Calculated properties

| formula | symmetry | case | method | remark | result |
|---|---|---|---|---|---|
| gaseous GeHI2 | - | name: diiodogermyl radical | binary-encounter-Bethe (BEB) theory on Hartree-Fock orbitals with an ωB97M-V threshold | not checked against measurements | maximum total electron-impact ionization cross section 14.3 Å²; position of the maximum in the electron ionisation cross-section 54 eV |
| a free-standing (011) film of 12 cation layers cut from polar orthorhombic (Pca21) HfO2 | - | polar axis c, with 1 × (OH⁻ added on the positive face and H⁺ added on the negative face) per 37 Å² cell | r2SCAN+rVV10 | not checked against measurements | mean cation–anion bond length in cation layer 7 (numbered from the positively polarized face) 2.131 angstrom; mean cation–anion bond length in cation layer 8 (numbered from the positively polarized face) 2.131 angstrom; mean cation–anion bond length in cation layer 9 (numbered from the positively polarized face) 2.130 angstrom; mean cation–anion bond length in cation layer 10 (numbered from the positively polarized face) 2.130 angstrom; mean cation–anion bond length in cation layer 11 (numbered from the positively polarized face) 2.137 angstrom; mean cation–anion bond length in cation layer 12 (numbered from the positively polarized face) 2.080 angstrom |
| adsorbate-free W (110) facet | - | C atom (bonded to 2 H, C and S) of intact adsorbed HexSH, adsorbed at an areal density of 0.88/nm² | r2SCAN+rVV10 | at best metastable, as a reacted form is lower | C–H bond length 1.09 angstrom; bonded C–C distance 1.52 angstrom; C–S bond length 1.84 angstrom; height h above the top non-H atom of the adsorbate-free slab 3.4 angstrom |
| amorphous Al$_2$O$_3$ bearing 7.2 fluorine atoms per square nanometer | - | F atom (bonded to H, and to Al of the surface; donating an H bond to F) of intact adsorbed HF, adsorbed at an areal density of 0.90/nm² | r2SCAN ΔSCF on r2SCAN+rVV10 geometries | its lab check passed, but had no case like this; one small patch, and a learned potential made the glass; the surface is metastable, as it has a lower form; at best metastable, as a reacted form is lower; a bond of the surface opens | F 1s XPS peak position on a binding-energy scale zeroed at the adsorbate-free surface's vacuum level and calibrated with one measured line 694.22 eV |
| (130) twin boundary in C54 TiSi$_2$ | - | axes ordered a < b < c | PBEsol | not checked against measurements | separation energy 3.38 J/m² |
| Co$_3$HfB$_2$ | P6/mmm | r²SCAN geometry | r2SCAN + Boltzmann transport with a constant mean free path | not checked against measurements; the lattice has imaginary phonons at 295 K in one or more functionals | three-axis-averaged transverse orbital Δρ/ρ(0) at Bℓ = 100 T nm (ℓ the mean free path) 2.1 %; three-axis-averaged transverse orbital Δρ/ρ(0) at Bℓ = 1000 T nm (ℓ the mean free path) 42 %; orbital LMR at B × MFP = 100 T nm (mean of three axes) 1.2 %; orbital LMR at B × MFP = 1000 T nm (mean of three axes) 19 % |
| α-quartz SiO2 | P3221 | Zr on Si's site next to interstitial O, charge -1, C1 symmetry | HSE06 at r2SCAN's lattice | - | O–Si bond length at the defect 1.788 angstrom |
| pair of neutral B and As atoms in vacuum | - | lowest state found, referenced to the free atoms | scalar-relativistic PBE0 | not checked against measurements | energy relative to the separated atoms at R = 0.35 Å 971.7 eV; energy relative to the separated atoms at R = 0.4 Å 699.2 eV; energy relative to the separated atoms at R = 0.45 Å 502.2 eV; energy relative to the separated atoms at R = 0.5 Å 364.4 eV; energy relative to the separated atoms at R = 0.6 Å 201.5 eV; energy relative to the separated atoms at R = 0.7 Å 119.0 eV |
| surface-bound MoI$_4$ on silicon-terminated Mo$_3$Si(110) | - | - | rev-vdW-DF2 | - | adsorption-induced change in zero-point energy 0.02 eV; Bader net charge Q$_{ads}$ -0.73 e; Δφ on adsorption at 1.35 nm² per adsorbate 0.13 eV; highest harmonic wavenumber of the adsorbate 203 cm⁻¹ |
| HF-aided reaction of SiF$_3$-N(SiH$_3$)$_2$ (SiN cluster model) with liquid water to break the Si-N bond | - | associative alternative to the lowest reaction path identified, at 1 M etchant with 3 more explicit waters | LC-ωPBE-D3(BJ)/SMD//B3LYP-D4 | this method missed its lab check; a structure keeps a stray imaginary mode; ωB97M-V's Si-N barriers are far below those from measured etch rates | Gibbs free energy barrier at 25 °C (largest rise from the reactants or any preceding minimum) 71.8 kJ/mol |
| dissociative attachment of a free electron to an isolated HfF molecule producing Hf and F⁻ | - | - | PBE0-D3(BJ)//ωB97X-D3(BJ) | not checked against measurements; an atom's spin-orbit lowering may be too small | thermochemical threshold at 0 K 3.53 eV |
| a regular Si-O bond near the interface of amorphous HfO2 on amorphous SiO2 | - | 1.3 Å into the amorphous SiO2 from interface 1, total charge 0, reaction: Si-O + a free H atom → Si• + H-O | LC-ωPBE | one path at one site in one model; the bonds that change differ from those named; the path may cross electronic states; an end point may not be fully relaxed; more than one step, with one saddle converged; not checked against measurements | E$_a$ (forward) 2.21 eV |
| aqueous reaction CH3COOH + Ga(OH)2(PH2)(H2O) → Ga(OH)2(OC(O)(CH3))(H2O) + PH3 | - | un-ionized molecules at 1 M in pure water, without explicit solvation | ωB97M-V/SMD//B3LYP-D4 | checked against only a few measurements | ΔG at 25 °C -33.5 kJ/mol; E$_{el}$(products) − E$_{el}$(reactants) -32.6 kJ/mol |
| bare Ir(111) | - | O atom (bonded to C and Si, and to Ir of the surface; one of 2 alike) of intact adsorbed Si(OEt)4, coverage 0.98 per nm² | r2SCAN ΔSCF on r2SCAN+rVV10 geometries | its lab check passed, but had no case like this | O 1s BE (vs. E$_F$, one-point calibration to experiment) 532.25 eV |
| gaseous SbHMe | - | name: hydrido(methyl)antimony | binary-encounter-Bethe (BEB) theory on Hartree-Fock orbitals with an ωB97M-V threshold | not checked against measurements | total ionization cross section at an incident electron energy of 70 eV 8.35 Å²; total ionization cross section at an incident electron energy of 100 eV 7.69 Å²; total ionization cross section at an incident electron energy of 200 eV 5.65 Å²; total ionization cross section at an incident electron energy of 500 eV 3.13 Å²; total ionization cross section at an incident electron energy of 1000 eV 1.85 Å² |
| reaction Al(CH3CH(CH2)CH3)(Cp)* → Al(Cp)* + CH3CH(CH2)CH3* on Al-terminated θ-CuAl2(001) | - | - | harmonic transition-state theory on rev-vdW-DF2 | this method missed its lab check on barriers; the path may not begin at the reactant's pose | log10 of the backward rate constant in site⁻¹ s⁻¹ at 300 °C and unit coverages 8.7 |
| Mo-for-Ti substitution in amorphous Ti$_{35}$Al$_{15}$N$_{50}$ | - | averaged over the different sites | PBEsol on r2SCAN geometries | not checked against measurements; a learned potential made the glass; the electronic state varies in some hops; some hops differ from the host atom's; sites were chosen for an easy hop of the host's atom | vacancy-mechanism activation energy referenced to Ti self-diffusion, ΔE$_m$ − E$_b$ with E$_b$ positive for attraction 0.32 eV |
| diamond cubic Si | - | substitutional nitrogen next to a nickel interstitial, charge +1, Cs symmetry, local vibrational mode: the only one found about its light atoms | HSE06 at r2SCAN's lattice | the structure may be metastable in r2SCAN; further local modes may be missing | harmonic mode frequency ω (64-site supercell, Brillouin zone sampled at one point) 653 cm⁻¹ |
| non-crystalline Ga-Zn oxide of metal composition Ga:Zn = 1:1 | - | Ga atom (neighbours O at 1.81, 1.83, 1.83 and 1.89 Å; nearest metal Zn at 2.81 Å; 6.13 Å from the defect) at an O vacancy holding one H (charge 0; as H on metal; the missing O was bonded to 1 Ga and 2 Zn; nearest metals Zn at 1.5 Å, Zn at 2.1 Å, Ga at 2.7 Å, Ga at 3.0 Å and Ga at 3.4 Å) | r2SCAN | not checked against measurements; a learned potential made the glass; this method's Ga and In couplings were 30 to 70% too small in two measured radicals; the isotropic part lacks core polarization; this form is never the stable one in HSE06 | ⁶⁹Ga isotropic hyperfine coupling constant 77.3 MHz; ⁶⁹Ga principal HFCC (smallest in magnitude) 73.8 MHz; ⁶⁹Ga hyperfine principal value (intermediate in magnitude) 74.6 MHz; largest-magnitude ⁶⁹Ga A-tensor principal component 83.6 MHz |
| MFM capacitor at V = 0 (film: Pca21 Hf$_{0.5}$Zr$_{0.5}$O$_2$ (001), both electrodes: TiN (111) with Ti termination) | - | t = 8 cation layers, ordered alloy, B1 TiN strain-matched to the film, abrupt monodomain model, P = 0 for cubic fluorite, 1/6 excess O per outermost cation at the top interface, P pointing from top to bottom | r2SCAN+rVV10 | not checked against measurements; the film became distorted at an interface | out-of-plane polarization ratio P$_{mid}$-film/P$_{bulk}$ 92 % |
| (3 3 10) symmetric tilt boundary with tilt axis [1$\bar{1}$0] in C11b MoSi$_2$ | - | - | r2SCAN | not checked against measurements | GBE 2.163 J/m²; V$_{exc}$ per unit area 0.26 angstrom |
| O vacancy near the amorphous Al$_2$O$_3$/amorphous InGa$_3$Zn$_2$O$_8$ interface | - | a-InGa$_3$Zn$_2$O$_8$ side, 4.0 Å from interface 1, local coordination 2 Ga + 1 In | HSE06 | one site in one model; this method missed its lab check | isotropic HFCC (69Ga) of the atom with the largest spin population, charge state +1 1843.2 MHz |
| otherwise clean Si(001)-(2×1) with rebonded SB step edges | - | reaction Br* + H* → HBr(g) (recombinative desorption) at two neighbouring rebonded atoms at a step's foot (Si-Br and Ge-H), 4.73 nm² slab cell | rev-vdW-DF2//r2SCAN+rVV10 | not checked against measurements; a structure isn't fully relaxed; the steps were kept buckled, though a level form with spins is lower in some methods | reaction energy including product desorption 2.33 eV |
| amorphous InGaZnO4 (cooled at 3 K/ps) | - | O atom (bonded to 1 In, 1 Ga and 2 Zn; 3.85 Å from the defect) at interstitial H (charge -1; as H on metal; nearest metals Zn at 1.7 Å, Zn at 1.9 Å, In at 2.2 Å, Ga at 2.7 Å and Ga at 3.1 Å) | r2SCAN | not checked against measurements; a learned potential made the glass; usually not the lowest form at this charge; includes a lasting rearrangement of the glass; without the cell's charged background, about 0.2 eV higher per unit of positive charge; with the core hole its sign may differ | O 1s binding energy shift without final-state effects, relative to the O average in the defect-free film 0.39 eV; initial-state oxygen 1s core-electron binding energy minus that of the same atom without the defect -0.15 eV |